Calculated properties

PW6B95-D3(BJ)//ωB97X-D3(BJ) gives the gas-phase protolysis NiCp(NO) + N2H4 → Ni(NH2NH)(NO) + CpH (remark: the same calculation in ωB97M-V missed its lab check on activation energies; spin-contaminated) an activation enthalpy at 298 K (from separated reactants, singlet path) of 143.2 kJ/mol.
RPBE gives an isolated Ni adatom on Rh(100) (remark: the same calculation in r2SCAN+rVV10 missed its lab check on barriers) a hopping diffusion barrier in the easiest direction of 0.714 eV and a barrier for exchange with a surface atom of 1.184 eV.
PBEsol ΔSCF on r²SCAN+rVV10 geometries predicts that a Ru atom (in C7H9O3Ru; bonded to 3 C, and to 2 O of the surface) of the adsorbed product of the step O-Ru(EtCp)* + O3 → O-Ru(EtCpO3)* (earlier: Ru(EtCp)(dmpd) binds at O-H and loses dmpd as Hdmpd; dmpd = 2,4-dimethylpentadienyl) on α-cristobalite SiO2(101) with 4.9 single silanols per nm² (coverage 0.61 per nm²) (remark: its lab check passed, but had no case like this; its calibration, in a metal, may not carry over; the product may have lower forms; about the mean of a spin-split line; less sure for a transition metal in a compound) has a core-level Ru 3d5/2 binding energy (from the vacuum level of the adsorbate-free surface, calibrated to one measured line) of 286.36 eV.
r²SCAN with HSE06 band edges predicts that a Pt-for-Pb substitution (Pt_Pb) in tetragonal perovskite lead titanium oxide (μi = μi(pure element) for every species) (remark: not checked against measurements) has a formation energy with Fermi level in mid gap of 2.87 eV and a most stable charge with Fermi level in mid gap of 0.00 e.
r²SCAN molecular dynamics predicts that one impact of a neutral 25 eV Ar atom on initially bare TiN(100), after adding 8.4 O per nm² (perpendicular incidence, path 1.91 Å from O lying 0.2 Å above the top and 0.89 Å from N lying 2.0 Å below the top, slab temperature 0 K, at the time of largest force on the projectile) (remark: one trajectory, not a mean) has a force on the projectile of 35.3 eV/Å, a distance from the projectile to the nearest Ti atom of 1.65 Å, a depth of the projectile (below the host's highest atom, negative above it) of 0.87 Å and a kinetic energy of the projectile of 6.17 eV.
r²SCAN+rVV10 gives the reaction Si-Si + HBr → Si-Br + H-Si of one molecule with one Si-Si bond in amorphous SiO_x (x = 1.75) in a supercell of composition Si40O70 (one typical site, d(Si–Si) = 2.32 Å, attacked Si bound to 3 O + 1 Si, leaving Si to 2 O + 2 Si, ∠(attacked–leaving–neighbor) = 106°, 106°, 117°) (remark: this method missed its lab check on reaction energies; the glass is a bond-switching model; other bonds change too) a reaction energy (from the free gas and the empty glass, negative if favourable) of 2.07 eV.
transition-state theory on r²SCAN+rVV10 predicts that a single Pb adatom on bare InP(110) (remark: this method missed its lab check on barriers) has a rate per path of hopping in the second easiest direction (25 °C) of 0.00010 s⁻¹, a rate per path of hopping in the second easiest direction (100 °C) of 0.18 s⁻¹, a rate per path of hopping in the second easiest direction (250 °C) of 920 s⁻¹ and a rate per path of hopping in the second easiest direction (400 °C) of 100000 s⁻¹.
DFT-r2SCAN gives Cl-doped CdTe (F-43m, 9.0×10²⁰ cm⁻³, 6.25% of Te sites substituted) (non-SOC calculation, ordered array of charge-neutral dopants, undoped r2SCAN+rVV10 cell parameters) (remark: not checked against measurements; the mass is rough, as the band is strongly mixed) a band velocity relative to the undoped band's (corrected for the array's band folding, at the Fermi surface) of 0.96.